[r2SCAN] Sc3FeC4 in Immm, (100) surface, 5.0 Å film: magnetization M = 0.4 Bohr magnetons per atom